the Co-Cu-Ga compound CoCu₁₄Ga [Amm2] was studied in r2SCAN meta-GGA, where its magnetic moment equals 0.00 μB per atom.
Within r2SCAN meta-GGA, the La-Mg-Ag-Al compound La₂MgAg₄Al₃ [P4̄m2] is found to have a magnetic moment of 0.03 μB per atom.